Q: What does binary-encounter-Bethe (BEB) theory on Hartree-Fock orbitals with an ωB97M-V threshold give for gaseous ZnEt(OiPr) (name: ethyl(isopropoxo)zinc) (remark: not checked against measurements)?
A: The total ionisation cross section σ_ion for 10 eV electrons is 0.129 Å², the total ionisation cross section σ_ion for 12 eV electrons is 0.578 Å², the total ionisation cross section σ_ion for 15 eV electrons is 1.90 Å², the total ionisation cross section σ_ion for 20 eV electrons is 5.55 Å², the total ionisation cross section σ_ion for 30 eV electrons is 11.1 Å² and the total ionisation cross section σ_ion for 50 eV electrons is 16.1 Å².

Q: What does binary-encounter-Bethe (BEB) theory on Hartree-Fock orbitals with an ωB97M-V threshold give for gaseous GaMe2(OH) (name: hydroxodimethylgallium) (remark: not checked against measurements)?
A: The total ionisation cross section σ_ion for 10 eV electrons is 4.48e-05 Å², the total ionisation cross section σ_ion for 12 eV electrons is 0.248 Å², the total ionisation cross section σ_ion for 15 eV electrons is 0.945 Å², the total ionisation cross section σ_ion for 20 eV electrons is 3.29 Å², the total ionisation cross section σ_ion for 30 eV electrons is 6.61 Å² and the total ionisation cross section σ_ion for 50 eV electrons is 9.58 Å².

Q: What does binary-encounter-Bethe (BEB) theory on Hartree-Fock orbitals with an ωB97M-V threshold give for gaseous Nb(NtBu)Br3 (name: tribromo(tert-butylimido)niobium) (remark: not checked against measurements; Hartree-Fock's electronic state may differ from DFT's)?
A: The total ionisation cross section σ_ion for 10 eV electrons is 0.0789 Å², the total ionisation cross section σ_ion for 12 eV electrons is 0.778 Å², the total ionisation cross section σ_ion for 15 eV electrons is 3.93 Å², the total ionisation cross section σ_ion for 20 eV electrons is 10.5 Å², the total ionisation cross section σ_ion for 30 eV electrons is 19.1 Å² and the total ionisation cross section σ_ion for 50 eV electrons is 25.9 Å².

Q: What does binary-encounter-Bethe (BEB) theory on Hartree-Fock orbitals with an ωB97M-V threshold give for gaseous SiCl2(SH) (name: dichloro(sulfanyl)silicon) (remark: not checked against measurements)?
A: The total ionisation cross section σ_ion for 10 eV electrons is 0.201 Å², the total ionisation cross section σ_ion for 12 eV electrons is 0.569 Å², the total ionisation cross section σ_ion for 15 eV electrons is 1.91 Å², the total ionisation cross section σ_ion for 20 eV electrons is 5.09 Å², the total ionisation cross section σ_ion for 30 eV electrons is 9.23 Å² and the total ionisation cross section σ_ion for 50 eV electrons is 12.3 Å².

Q: What does binary-encounter-Bethe (BEB) theory on Hartree-Fock orbitals with an ωB97M-V threshold give for gaseous CBr3I (name: tribromoiodomethane) (remark: not checked against measurements)?
A: The total ionisation cross section σ_ion for 10 eV electrons is 0.164 Å², the total ionisation cross section σ_ion for 12 eV electrons is 1.29 Å², the total ionisation cross section σ_ion for 15 eV electrons is 4.31 Å², the total ionisation cross section σ_ion for 20 eV electrons is 8.95 Å², the total ionisation cross section σ_ion for 30 eV electrons is 14.4 Å² and the total ionisation cross section σ_ion for 50 eV electrons is 18.1 Å².

Task: estimate the binary-encounter-Bethe (BEB) theory on Hartree-Fock orbitals with an ωB97M-V threshold result for gaseous Sr(OH)2 (name: dihydroxostrontium) (remark: not checked against measurements).
Answer: total ionisation cross section σ_ion for 10 eV electrons 0.118 Å², total ionisation cross section σ_ion for 12 eV electrons 0.730 Å², total ionisation cross section σ_ion for 15 eV electrons 1.81 Å², total ionisation cross section σ_ion for 20 eV electrons 3.53 Å², total ionisation cross section σ_ion for 30 eV electrons 5.67 Å² and total ionisation cross section σ_ion for 50 eV electrons 7.40 Å²

Task: estimate the binary-encounter-Bethe (BEB) theory on Hartree-Fock orbitals with an ωB97M-V threshold result for gaseous GaH(NH2)2 (name: diamidohydridogallium) (remark: not checked against measurements).
Answer: total ionisation cross section σ_ion for 10 eV electrons 0.106 Å², total ionisation cross section σ_ion for 12 eV electrons 0.474 Å², total ionisation cross section σ_ion for 15 eV electrons 1.42 Å², total ionisation cross section σ_ion for 20 eV electrons 3.15 Å², total ionisation cross section σ_ion for 30 eV electrons 5.66 Å² and total ionisation cross section σ_ion for 50 eV electrons 7.83 Å²

Task: estimate the binary-encounter-Bethe (BEB) theory on Hartree-Fock orbitals with an ωB97M-V threshold result for gaseous LaH(OMe)2 (name: hydridodimethoxolanthanum) (remark: not checked against measurements; Hartree-Fock's electronic state may differ from DFT's).
Answer: total ionisation cross section σ_ion for 10 eV electrons 0.522 Å², total ionisation cross section σ_ion for 12 eV electrons 1.35 Å², total ionisation cross section σ_ion for 15 eV electrons 2.96 Å², total ionisation cross section σ_ion for 20 eV electrons 5.94 Å², total ionisation cross section σ_ion for 30 eV electrons 10.1 Å² and total ionisation cross section σ_ion for 50 eV electrons 13.8 Å²

Task: estimate the binary-encounter-Bethe (BEB) theory on Hartree-Fock orbitals with an ωB97M-V threshold result for gaseous Ta(NH2)5 (name: pentaamidotantalum) (remark: not checked against measurements; Hartree-Fock's electronic state may differ from DFT's).
Answer: total ionisation cross section σ_ion for 10 eV electrons 0.249 Å², total ionisation cross section σ_ion for 12 eV electrons 1.11 Å², total ionisation cross section σ_ion for 15 eV electrons 2.92 Å², total ionisation cross section σ_ion for 20 eV electrons 6.58 Å², total ionisation cross section σ_ion for 30 eV electrons 11.9 Å² and total ionisation cross section σ_ion for 50 eV electrons 16.4 Å²

Task: estimate the binary-encounter-Bethe (BEB) theory on Hartree-Fock orbitals with an ωB97M-V threshold result for gaseous RuBr3 (name: ruthenium tribromide) (remark: not checked against measurements; Hartree-Fock's electronic state may differ from DFT's).
Answer: total ionisation cross section σ_ion for 10 eV electrons 0.165 Å², total ionisation cross section σ_ion for 12 eV electrons 0.825 Å², total ionisation cross section σ_ion for 15 eV electrons 3.29 Å², total ionisation cross section σ_ion for 20 eV electrons 7.29 Å², total ionisation cross section σ_ion for 30 eV electrons 12.1 Å² and total ionisation cross section σ_ion for 50 eV electrons 15.5 Å²

Task: estimate the binary-encounter-Bethe (BEB) theory on Hartree-Fock orbitals with an ωB97M-V threshold result for gaseous GeH2Br (name: bromogermyl radical) (remark: not checked against measurements).
Answer: total ionisation cross section σ_ion for 10 eV electrons 0.168 Å², total ionisation cross section σ_ion for 12 eV electrons 0.588 Å², total ionisation cross section σ_ion for 15 eV electrons 1.99 Å², total ionisation cross section σ_ion for 20 eV electrons 4.20 Å², total ionisation cross section σ_ion for 30 eV electrons 6.82 Å² and total ionisation cross section σ_ion for 50 eV electrons 8.39 Å²

Task: estimate the binary-encounter-Bethe (BEB) theory on Hartree-Fock orbitals with an ωB97M-V threshold result for gaseous TiCl4(SMe2) (name: tetrachloro(dimethyl sulfide)titanium) (remark: not checked against measurements; Hartree-Fock's electronic state may differ from DFT's).
Answer: total ionisation cross section σ_ion for 10 eV electrons 0.0350 Å², total ionisation cross section σ_ion for 12 eV electrons 0.388 Å², total ionisation cross section σ_ion for 15 eV electrons 2.53 Å², total ionisation cross section σ_ion for 20 eV electrons 8.23 Å², total ionisation cross section σ_ion for 30 eV electrons 16.0 Å² and total ionisation cross section σ_ion for 50 eV electrons 22.5 Å²

Task: estimate the binary-encounter-Bethe (BEB) theory on Hartree-Fock orbitals with an ωB97M-V threshold result for gaseous RhF(CO)3 (name: tricarbonylfluororhodium) (remark: not checked against measurements; Hartree-Fock's electronic state may differ from DFT's).
Answer: total ionisation cross section σ_ion for 10 eV electrons 0.0762 Å², total ionisation cross section σ_ion for 12 eV electrons 0.309 Å², total ionisation cross section σ_ion for 15 eV electrons 1.03 Å², total ionisation cross section σ_ion for 20 eV electrons 2.80 Å², total ionisation cross section σ_ion for 30 eV electrons 6.86 Å² and total ionisation cross section σ_ion for 50 eV electrons 11.0 Å²

Task: estimate the binary-encounter-Bethe (BEB) theory on Hartree-Fock orbitals with an ωB97M-V threshold result for gaseous InMe2(hfac) (name: (hexafluoroacetylacetonato)dimethylindium) (remark: not checked against measurements).
Answer: total ionisation cross section σ_ion for 10 eV electrons 0.0694 Å², total ionisation cross section σ_ion for 12 eV electrons 0.459 Å², total ionisation cross section σ_ion for 15 eV electrons 1.48 Å², total ionisation cross section σ_ion for 20 eV electrons 4.76 Å², total ionisation cross section σ_ion for 30 eV electrons 11.9 Å² and total ionisation cross section σ_ion for 50 eV electrons 19.9 Å²

Q: What does binary-encounter-Bethe (BEB) theory on Hartree-Fock orbitals with an ωB97M-V threshold give for gaseous GeMe(NH2) (name: amido(methyl)germanium) (remark: not checked against measurements)?
A: The total ionisation cross section σ_ion for 10 eV electrons is 0.387 Å², the total ionisation cross section σ_ion for 12 eV electrons is 0.993 Å², the total ionisation cross section σ_ion for 15 eV electrons is 2.11 Å², the total ionisation cross section σ_ion for 20 eV electrons is 4.21 Å², the total ionisation cross section σ_ion for 30 eV electrons is 7.02 Å² and the total ionisation cross section σ_ion for 50 eV electrons is 9.07 Å².

Q: What does binary-encounter-Bethe (BEB) theory on Hartree-Fock orbitals with an ωB97M-V threshold give for gaseous SnMe3Br (name: bromotrimethyltin) (remark: not checked against measurements)?
A: The total ionisation cross section σ_ion for 10 eV electrons is 0.122 Å², the total ionisation cross section σ_ion for 12 eV electrons is 0.987 Å², the total ionisation cross section σ_ion for 15 eV electrons is 3.00 Å², the total ionisation cross section σ_ion for 20 eV electrons is 7.17 Å², the total ionisation cross section σ_ion for 30 eV electrons is 12.6 Å² and the total ionisation cross section σ_ion for 50 eV electrons is 16.5 Å².

Q: What does binary-encounter-Bethe (BEB) theory on Hartree-Fock orbitals with an ωB97M-V threshold give for gaseous Te(NMe2)(OH) (name: (dimethylamido)(hydroxo)tellurium) (remark: not checked against measurements)?
A: The total ionisation cross section σ_ion for 10 eV electrons is 0.573 Å², the total ionisation cross section σ_ion for 12 eV electrons is 1.37 Å², the total ionisation cross section σ_ion for 15 eV electrons is 2.73 Å², the total ionisation cross section σ_ion for 20 eV electrons is 5.58 Å², the total ionisation cross section σ_ion for 30 eV electrons is 9.84 Å² and the total ionisation cross section σ_ion for 50 eV electrons is 13.3 Å².

Q: What does binary-encounter-Bethe (BEB) theory on Hartree-Fock orbitals with an ωB97M-V threshold give for gaseous Ge(OEt)4 (name: tetraethoxygermane) (remark: not checked against measurements)?
A: The total ionisation cross section σ_ion for 10 eV electrons is 0.00105 Å², the total ionisation cross section σ_ion for 12 eV electrons is 0.582 Å², the total ionisation cross section σ_ion for 15 eV electrons is 2.46 Å², the total ionisation cross section σ_ion for 20 eV electrons is 8.26 Å², the total ionisation cross section σ_ion for 30 eV electrons is 18.0 Å² and the total ionisation cross section σ_ion for 50 eV electrons is 27.0 Å².

Q: What does binary-encounter-Bethe (BEB) theory on Hartree-Fock orbitals with an ωB97M-V threshold give for gaseous LaCl2(SMe) (name: dichloro(methanethiolato)lanthanum) (remark: not checked against measurements; Hartree-Fock's electronic state may differ from DFT's)?
A: The total ionisation cross section σ_ion for 10 eV electrons is 0.175 Å², the total ionisation cross section σ_ion for 12 eV electrons is 0.919 Å², the total ionisation cross section σ_ion for 15 eV electrons is 3.59 Å², the total ionisation cross section σ_ion for 20 eV electrons is 7.88 Å², the total ionisation cross section σ_ion for 30 eV electrons is 13.1 Å² and the total ionisation cross section σ_ion for 50 eV electrons is 17.2 Å².

Task: estimate the binary-encounter-Bethe (BEB) theory on Hartree-Fock orbitals with an ωB97M-V threshold result for gaseous Se(tBu)Cl (name: (tert-butyl)chloroselenium) (remark: not checked against measurements).
Answer: total ionisation cross section σ_ion for 10 eV electrons 0.388 Å², total ionisation cross section σ_ion for 12 eV electrons 1.01 Å², total ionisation cross section σ_ion for 15 eV electrons 2.63 Å², total ionisation cross section σ_ion for 20 eV electrons 6.58 Å², total ionisation cross section σ_ion for 30 eV electrons 12.2 Å² and total ionisation cross section σ_ion for 50 eV electrons 16.8 Å²

Q: What does binary-encounter-Bethe (BEB) theory on Hartree-Fock orbitals with an ωB97M-V threshold give for gaseous ZnF (name: zinc monofluoride) (remark: not checked against measurements)?
A: The total ionisation cross section σ_ion for 10 eV electrons is 0.0519 Å², the total ionisation cross section σ_ion for 12 eV electrons is 0.256 Å², the total ionisation cross section σ_ion for 15 eV electrons is 0.533 Å², the total ionisation cross section σ_ion for 20 eV electrons is 1.23 Å², the total ionisation cross section σ_ion for 30 eV electrons is 2.30 Å² and the total ionisation cross section σ_ion for 50 eV electrons is 3.36 Å².

Q: What does binary-encounter-Bethe (BEB) theory on Hartree-Fock orbitals with an ωB97M-V threshold give for gaseous SiH3(SMe) (name: (methanethiolato)silane) (remark: not checked against measurements)?
A: The total ionisation cross section σ_ion for 10 eV electrons is 0.165 Å², the total ionisation cross section σ_ion for 12 eV electrons is 0.638 Å², the total ionisation cross section σ_ion for 15 eV electrons is 1.92 Å², the total ionisation cross section σ_ion for 20 eV electrons is 4.52 Å², the total ionisation cross section σ_ion for 30 eV electrons is 8.10 Å² and the total ionisation cross section σ_ion for 50 eV electrons is 10.6 Å².

Task: estimate the binary-encounter-Bethe (BEB) theory on Hartree-Fock orbitals with an ωB97M-V threshold result for gaseous MoHF (name: fluorohydridomolybdenum) (remark: not checked against measurements; Hartree-Fock's electronic state may differ from DFT's).
Answer: total ionisation cross section σ_ion for 10 eV electrons 0.150 Å², total ionisation cross section σ_ion for 12 eV electrons 0.439 Å², total ionisation cross section σ_ion for 15 eV electrons 1.29 Å², total ionisation cross section σ_ion for 20 eV electrons 2.68 Å², total ionisation cross section σ_ion for 30 eV electrons 4.54 Å² and total ionisation cross section σ_ion for 50 eV electrons 5.95 Å²

Task: estimate the binary-encounter-Bethe (BEB) theory on Hartree-Fock orbitals with an ωB97M-V threshold result for gaseous Rh(hfac)(C2H4)2 (name: bis(ethylene)(hexafluoroacetylacetonato)rhodium) (remark: not checked against measurements; Hartree-Fock's electronic state may differ from DFT's).
Answer: total ionisation cross section σ_ion for 10 eV electrons 0.318 Å², total ionisation cross section σ_ion for 12 eV electrons 1.00 Å², total ionisation cross section σ_ion for 15 eV electrons 2.88 Å², total ionisation cross section σ_ion for 20 eV electrons 7.17 Å², total ionisation cross section σ_ion for 30 eV electrons 16.2 Å² and total ionisation cross section σ_ion for 50 eV electrons 25.6 Å²